Simulation summary

[r²SCAN + one-dimensional multiphonon theory with HSE06 coupling] β-silicon carbide, Mo_{Si} defect, μ_tot(q = +2) = 0 μB, μ_tot(q = +1) = 1 μB (remark: from an extrapolated curve; other routes probably dominate; such values missed their lab check badly, and real capture can be far faster): electron capture cross section by direct multiphonon emission at room temperature for the defect in charge state +2 = 1.1e-23 cm²
[r²SCAN + one-dimensional multiphonon theory with HSE06 coupling] anatase TiO2 [I41/amd], Ni on Ti's site, net spin 1 μB at charge +1 and 0 μB at charge 0 (remark: the same atoms are lower as another defect; other routes probably dominate; such values missed their lab check badly, and real capture can be far faster): electron capture cross section by direct multiphonon emission at room temperature for the defect in charge state +1 = 2.4e-21 cm²